According to r²SCAN, TaMgLaCaO6 [Pc] (remark: signs depend on the cell's orientation) has a Pockels coefficient (r42) of -3.13 pm/V, a Pockels coefficient (r23) of -2.86 pm/V, a Pockels coefficient (r51) of 2.45 pm/V, a Pockels coefficient (r13) of 2.37 pm/V, a Pockels coefficient (r11) of -1.19 pm/V and a Pockels coefficient (r31) of 1.19 pm/V.

At the r2SCAN and r2SCAN+rVV10 level, Ag2CdI4 [I-42m] (remark: signs depend on the cell's orientation) shows a Pockels coefficient (r41) of 5.30 pm/V and a Pockels coefficient (r63) of 4.97 pm/V.